compound, space group, system, method, isotropic component of the boron-11 hyperfine interaction [MHz], dipolar hyperfine coupling T of ¹¹B (A∥ = a_iso + 2T) [MHz], ¹¹B quadrupolar coupling constant CQ [MHz], N↑ − N↓ in the atom's Voronoi cell [electrons]
h-BN, P63/mmc, "substitutional Mg impurity at the B site paired with antisite B on the N sublattice (Mg(B)–B(N)), at the measured lattice, charge 0, spin 1/2, about C1 symmetry, nucleus: B with 2 B at 1.60 to 1.61 Å, part of the defect and with the most spin", DD-PBE0 on HSE06 geometries, 151, 32.2, -5.84, 0.546